DFT results

Task: estimate the r²SCAN+rVV10 result for monoclinic Mn<sub>2</sub>CuNaO<sub>6</sub> (Cm) (remark: the magnetic order is undecided).
Answer: maximum local magnetic moment 2.53 μ_B, magnetization 0.40 T and energy advantage of parallel spin alignment over the best alternative arrangement -80 meV per magnetic atom

Q: What does r²SCAN+U+rVV10 give for rhombohedral molybdenum(III) iodide (R-3)?
A: The volume per atom is 36.7 A^3/atom.

Q: What does r²SCAN disordered spins give for cubic MnBa<sub>2</sub>TeO<sub>6</sub> (Fm-3m) (transition: Néel)?
A: The molecular-field Néel point from a spin-disorder calculation is 47 K.

Q: What does r²SCAN give for tetragonal TlKSe<sub>2</sub> (I4/mcm)?
A: The ΔE<sub>f</sub> is -0.81 eV atom⁻¹.

Q: What does GGA-PBE give for tetragonal CrCaN<sub>2</sub> (P4/nmm)?
A: The volume per atom is 12.4 A^3/atom.

Q: What does r²SCAN+U give for NiMnF6 (I4/m)?
A: The volume per atom is 12.9 A^3/atom.

Task: estimate the DD-r²SCANH with spin-orbit coupling result for orthorhombic Na<sub>2</sub>GeOS<sub>2</sub> (Cmc2<sub>1</sub>).
Answer: computed band-gap energy 5.01 eV

Q: What does diffusion Monte Carlo on cohesion (with LDA's fixed nodes) give for cubic silicon(IV) fluoride (I-43m)?
A: The DMC cohesive energy is 5.13 eV atom⁻¹.